First-principles data

Within M11-L, Pt3Se4S4 in R3 is found to have a density of states within about 0.4 eV of the Fermi level of 0.498 states/eV per atom.

Ti₈CO in Fm3̄m was studied in mBEEF, where its density of states within about 0.4 eV of the Fermi level equals 0.992 states/eV per atom and its energy of mixing from Ti4O and Ti4C in the Pm-3m structure equals -26.98 meV/atom.

Within AM05, Sc₄TiVPt₆ in C2/m is found to have a density of states within about 0.4 eV of the Fermi level of 0.832 states/eV per atom, a spin polarisation near the Fermi level of 9.20 % and a largest spin moment on one atom of 2.203 μB.

Ca₄NiPt₃Ga₂ in Cm was studied in r2SCAN meta-GGA, where its density of states within about 0.4 eV of the Fermi level equals 0.442 states/eV per atom, its highest zone-centre vibration of the computed cell equals 240.2 cm⁻¹ and its energy of mixing from Ca2Ni2Ga and Ca2Pt2Ga in the Immm structure equals -7.121 meV/atom.

WC-type ZrS in P-6m2 was studied in WC, where its density of states within about 0.4 eV of the Fermi level equals 0.231 states/eV per atom.

Within DFT (PBEsol), LiMg₃Sc₄Pt₄ in P1̄ is found to have a density of states within about 0.4 eV of the Fermi level of 0.607 states/eV per atom, a shear modulus (Hill average) of 36.73 GPa, a Young's modulus (Hill average) of 98.51 GPa, a highest zone-centre vibration of the computed cell of 479.4 cm⁻¹, an energy of mixing from MgScPt and LiScPt in the Cmcm structure of 2.351 meV/atom and a Poisson's ratio (Hill average) of 0.341.

InB₅P₃Sb₃ in P3m1 was studied in DFT-LDA, where its density of states within about 0.4 eV of the Fermi level equals 0.154 states/eV per atom.

Ti6LiZn2Sn3 in C2/m was studied in rev-vdW-DF2, where its density of states within about 0.4 eV of the Fermi level equals 0.891 states/eV per atom.

Within r2SCAN meta-GGA, Ge4Te7Se in P3m1 is found to have a density of states within about 0.4 eV of the Fermi level of 0.537 states/eV per atom and a highest zone-centre vibration of the computed cell of 173.4 cm⁻¹.

SrCu₂Ag₃ in R3m was studied in HSE06 hybrid DFT, where its density of states within about 0.4 eV of the Fermi level equals 0.358 states/eV per atom and its highest zone-centre vibration of the computed cell equals 214.3 cm⁻¹.

Co₂PdPt in P4/mmm was studied in OFR2, where its density of states within about 0.4 eV of the Fermi level equals 1.013 states/eV per atom, its spin polarisation near the Fermi level equals -62.74 % and its largest spin moment on one atom equals 1.930 μB.

SrAgIn in Imm2 was studied in r2SCAN+SOC, where its density of states within about 0.4 eV of the Fermi level equals 0.511 states/eV per atom.

Sc₂TiMnAu₈ in I4/mmm was studied in AM05, where its density of states within about 0.4 eV of the Fermi level equals 0.384 states/eV per atom, its spin polarisation near the Fermi level equals 4.83 % and its largest spin moment on one atom equals 4.151 μB.

Within BEEF-vdW, WRh₃ in P6₃/mmc is found to have a density of states within about 0.4 eV of the Fermi level of 0.766 states/eV per atom.

WMoSi₄ in P4/mmm was studied in r2SCAN meta-GGA, where its density of states within about 0.4 eV of the Fermi level equals 0.099 states/eV per atom and its highest zone-centre vibration of the computed cell equals 445.5 cm⁻¹.

Within HLE17, La₃ScO in Pm3̄m is found to have a density of states within about 0.4 eV of the Fermi level of 2.176 states/eV per atom.

SrGaB2O6 in R-3 was studied in r2SCAN meta-GGA, where its density of states within about 0.4 eV of the Fermi level equals 0.552 states/eV per atom.

Within DFT (PBEsol), Gd₃AlO in P4̄m2 is found to have a density of states within about 0.4 eV of the Fermi level of 1.062 states/eV per atom and a largest spin moment on one atom of 6.918 μB.

Within DFT-LDA, B2 ZrRu is found to have a density of states within about 0.4 eV of the Fermi level of 0.392 states/eV per atom.

Within LAK, Ti2Pd in Fmmm is found to have a density of states within about 0.4 eV of the Fermi level of 0.666 states/eV per atom.

Ga3AlNSb3 in Pm was studied in HSE06 hybrid DFT, where its density of states within about 0.4 eV of the Fermi level equals 0.109 states/eV per atom.

Within HSE06 hybrid DFT, Rh₄Ni in C2/m is found to have a density of states within about 0.4 eV of the Fermi level of 0.765 states/eV per atom, a spin polarisation near the Fermi level of 2.21 % and a largest spin moment on one atom of 1.297 μB.

Within DFT-LDA, Zn₃LaAl₈ in P3m1 is found to have a density of states within about 0.4 eV of the Fermi level of 0.463 states/eV per atom.

Mg3Sn3S4Se2 in P3m1 was studied in r2SCAN meta-GGA, where its density of states within about 0.4 eV of the Fermi level equals 0.088 states/eV per atom, its shear modulus (Hill average) equals 31.41 GPa, its Young's modulus (Hill average) equals 80.57 GPa, its elastic constant C11 equals 91.06 GPa, its elastic constant C12 equals 36.70 GPa and its elastic constant C13 equals 48.70 GPa.

Cd₄Cu₄As₃P in I4mm was studied in DFT-LDA, where its density of states within about 0.4 eV of the Fermi level equals 0.275 states/eV per atom.

La₃Y₃Bi₃Te₂Se in Cm (at 2 GPa) was studied in r2SCAN meta-GGA, where its density of states within about 0.4 eV of the Fermi level equals 0.450 states/eV per atom.

Within r2SCAN meta-GGA, TiMoSi₄C₆ in Pmm2 is found to have a density of states within about 0.4 eV of the Fermi level of 0.227 states/eV per atom.

Within SOGGA11, Mn₂PtNi₉ in P3̄m1 is found to have a density of states within about 0.4 eV of the Fermi level of 1.446 states/eV per atom, a spin polarisation near the Fermi level of -23.43 %, a largest spin moment on one atom of 3.421 μB and an energy of mixing from MnNi3 and PtNi3 in the Pm-3m structure of 6.288 meV/atom.

HfTa₂V₃C₆ in P4mm was studied in HSE03+SOC, where its density of states within about 0.4 eV of the Fermi level equals 0.434 states/eV per atom.

Within DFT (PBEsol), rhombohedral LaCoO₃ is found to have a density of states within about 0.4 eV of the Fermi level of 0.683 states/eV per atom.

Within r2SCAN meta-GGA, ZrRh₅ in P2/m is found to have a density of states within about 0.4 eV of the Fermi level of 1.034 states/eV per atom.

Mg2ZnCdIn2 in P-4m2 was studied in vdW-DF-cx, where its density of states within about 0.4 eV of the Fermi level equals 0.345 states/eV per atom.